Calculated properties

Within r2SCAN, the (110) surface of Al32BiAs31 [No. 215] is found to have a surface energy σ of 0.82 J m-2.

InTi4N3 [No. 194] was studied in r2SCAN, where its calculated density equals 6.12 g/cc, its formation energy ΔEcp relative to the most competing phases equals -14 meV atom⁻¹, its cohesive energy of the solid equals 6.02 eV atom⁻¹ and its density of states at the Fermi level equals 0.23 per eV per atom.

Within the study of a defect in HSE06 (with r²SCAN's lattice and size correction), an oxygen vacancy (V_O) in LiSrLaTeO6 [No. 7] is found to have a HSE06 donor charge transition level below the conduction band minimum of 3.08 eV and a distance of the deepest anion-vacancy transition level from the closest band edge in HSE06 of 2.48 eV.

Within r²SCAN+rVV10, Ca3Nb2S7 [Cmc21] is found to have a largest atom-resolved magnetic moment of 0.50 μB, a magnetic polarization J of 0.00 T and an energy of the lowest non-ferromagnetic order relative to the ferromagnetic state of -18 meV per magnetic atom.